Computed values

Ge2SbAuO5 (P3m1)
functional: LAK
density of states within about 0.2 eV of the Fermi level: 0.313 states/eV per atom